DFT results

## ErCrO3 (space group Pnma)
r2SCAN+U results
mean Bader charge (Er): 2.20 e
mean Bader charge (Cr): 1.85 e
mean Bader charge (O): -1.35 e

## RbAg₄Br₇ (space group Immm)
r2SCAN+rVV10 results
mean Bader charge (Rb): 0.88 e
mean Bader charge (Ag): 0.60 e
mean Bader charge (Br): -0.47 e

## GdRh₂Si₂ (space group I4/mmm)
r2SCAN results
mean Bader charge (Gd): 1.63 e
mean Bader charge (Rh): -1.04 e
mean Bader charge (Si): 0.22 e

## Au₈Zn₂Si (space group Immm)
r2SCAN results
mean Bader charge (Au): -0.32 e
mean Bader charge (Zn): 0.71 e
mean Bader charge (Si): 1.11 e

## Mn₂O₂Se (space group I4/mmm)
r2SCAN results
mean Bader charge (Mn): 1.53 e
mean Bader charge (O): -1.35 e
mean Bader charge (Se): -0.38 e

## Ta₃V₃Sb₂ (space group R32)
r2SCAN results
mean Bader charge (Ta): 0.21 e
mean Bader charge (V): 0.56 e
mean Bader charge (Sb): -1.17 e

## K₂PtRh₂O₆ (space group C2/m)
r2SCAN results
mean Bader charge (K): 0.86 e
mean Bader charge (Pt): 1.51 e
mean Bader charge (Rh): 1.32 e
mean Bader charge (O): -0.98 e

## C16H16CuN2S4 (space group P21/c)
r2SCAN+rVV10 results
mean Bader charge (N): -1.31 e
mean Bader charge (H): 0.07 e
mean Bader charge (Cu): 0.70 e
mean Bader charge (C): 0.08 e
mean Bader charge (S): -0.12 e

## Ba₂ZnBi₂ (space group Cmc2₁)
r2SCAN+rVV10 results
mean Bader charge (Ba): 1.26 e
mean Bader charge (Zn): 0.09 e
mean Bader charge (Bi): -1.31 e

## Ti₅CN₄ (space group R3̄m)
r2SCAN results
mean Bader charge (Ti): 1.84 e
mean Bader charge (C): -1.91 e
mean Bader charge (N): -1.82 e

## Ca₂Ga₂Se₂S₃ (space group P3̄m1)
r2SCAN+rVV10 results
mean Bader charge (Ca): 1.50 e
mean Bader charge (Ga): 1.16 e
mean Bader charge (Se): -0.73 e
mean Bader charge (S): -1.29 e

## FeZnAl₂ (space group P4/mmm)
r2SCAN results
mean Bader charge (Fe): -2.08 e
mean Bader charge (Zn): -0.84 e
mean Bader charge (Al): 1.46 e

## Ca₂InAlO₅ (space group Cmc2₁)
r2SCAN results
mean Bader charge (Ca): 1.58 e
mean Bader charge (In): 1.88 e
mean Bader charge (Al): 2.56 e
mean Bader charge (O): -1.52 e

## Ti₁₃In₃ (space group Amm2)
r2SCAN results
mean Bader charge (Ti): 0.28 e
mean Bader charge (In): -1.20 e

## Hg₃PaSe₂Br₆ (space group C2/m)
r2SCAN+rVV10 results
mean Bader charge (Hg): 0.41 e
mean Bader charge (Pa): 2.41 e
mean Bader charge (Se): -0.25 e
mean Bader charge (Br): -0.52 e

## BaAg₂GaTe₄ (space group I4̄2m)
r2SCAN+rVV10 results
mean Bader charge (Ag): 0.18 e
mean Bader charge (Ba): 1.42 e
mean Bader charge (Ga): 0.69 e
mean Bader charge (Te): -0.62 e